[PET-MAD-S 1.6 (machine-learned potential)] Au4InBi (space group R3, No. 146): cell volume per atom = 21 Å3/atom
[PBEsol] Sc3GaN4 (space group P4/mmm, No. 123), +2.4% shear deformation between [100] and [001] (remark: doubtful: the gap is so narrow that the bands may be crossed or inverted): calculated bandgap = 0.1 eV
[Stillinger-Weber (force field)] CdHgSTe (space group R3m, No. 160), +0.75% shear deformation between [1-100] and [0001]: energy difference ΔE with respect to the unstrained lattice = 0.102 meV per atom, shear stress = 0.145 GPa
[PET-OMat-S (machine-learned potential)] Mg3Cd3S5Se (space group P3m1, No. 156): ΔEf = -1.0 eV/atom